formula; case; theory; remark; result
Mg-Ta co-doped wurtzite GaN with 33.3% Mg and 16.7% Ta on the cation sites; zero stress, one Ga₂₄Mg₁₆Ta₈N₄₈ SQS supercell, best unconstrained minimum-energy path found for switching 48 f.u.; LDA; not checked against measurements; polarization reversal barrier 48.9 meV per formula unit
Ba-doped monoclinic HfO₂ (P21/c) with Ba on 9.38% of cation sites and charge-compensating vacancies on 4.69% of O sites; zero stress, one Hf₂₉Ba₃O₆₁ special quasirandom structure (SQS); r²SCAN; not checked against measurements; calculated bandgap (counting any defect levels) 3.90 eV